optB86b-vdW predicts that a 5-layer stack of BN in Ab Bc Ca Bc Cb stacking (atomic planes listed from the bottom, A/B/C for anions and a/b/c for cations) (remark: not checked against measurements) has an a (constrained to the monolayer lattice constant a_ML) of 2.510 Å, an areal binding energy per interlayer interface of 25.49 meV/Å^2, a potential step (top vacuum minus bottom vacuum) of 141.9 mV and an out-of-plane 2D polarisation (positive upwards) of 1.256 pC/m. LDA predicts that a parallel bilayer of WSe2 sliding from AbA BcB to AbA CaC stacking (at +4% biaxial strain, sites lettered from the bottom, anions in capitals) (remark: not checked against measurements) has a unit-cell parameter frozen at the single-layer value for the imposed strain of 3.383 Å, a Δ(V_vac,top − V_vac,bottom) of 172.9 mV, an out-of-plane 2D switchable polarisation (magnitude of ΔP_z/2) of 0.765 pC/m, a sliding energy barrier of 22.33 meV per unit cell, an interlayer sliding barrier per unit area of 2.254 meV/Å^2 and an ideal interlayer shear strength of 591 MPa. LDA gives a bilayer of α-In2Se3-type Ga2Se3 (fourfold side down) sliding from AbBcA BcCaB to AbBcA CaAbC stacking (atomic planes listed from the bottom, A/B/C for anions and a/b/c for cations) (remark: not checked against measurements) an a (constrained to the monolayer lattice constant a_ML) of 3.736 Å.